Compound, Space group, Case, Method, Remark, Result, experimental value
Y2Pt2BiSb, "R3m, No. 160", -, PBE, -, volume 24.8 Å³/atom, -
In3Ga2P2As3, "R3m, No. 160", -, PBE, -, computed band gap 0.00 eV, -
BaMg2Tl, "Fm-3m, No. 225", "Sn-on-Tl substitution, sublattice concentration 1/8", PBE, doubtful: it includes the strain energy of another functional's geometry, substitution energy -0.32 eV, -
SiC, P3m1, -, PW91, -, computed widest gap near the Fermi level 1.784 eV; computed gap between filled and empty levels 1.784 eV, "SiC (α (hexagonal), P63mc): band gap = 3.0 eV"
In2CS (11-20), "R3m, No. 160", film thickness 3.8 Å, LDA, -, ionization energy 5.42 eV, -
Pb3Ge8C, "Pm, No. 6", -, WC, -, density of states within about 0.4 eV of the Fermi level 0.311 states/eV per atom, -
AgAl3, C2/m, "(100) surface, 9.6 Å film", PBE, "doubtful: the k-mesh, or the interpolation on it, may be too coarse", density of states within about 0.2 eV of the Fermi level 0.348 states/eV per atom, -
TiSnS4, "P2/m, No. 10", "Ga-on-Sn substitution, sublattice concentration 1/4", PBE, -, density of states within about 0.4 eV of the Fermi level 0.239 states/eV per atom, -